Computed values

- CaTiP2O8 in C2/m, neutral phosphorus interstitial, 36-atom cell, from the pure elements: r2SCAN energy of formation 3.79 eV
- Cr$_2$NbMoN$_4$ in P3m1, neutral N interstitial, 32-atom cell, μ$_i$ = μ$_i$(pure element): r2SCAN (remark: doubtful: the cells may be in different spin or electronic states, so their differences needn't come from the stated change) energy of formation 1.38 eV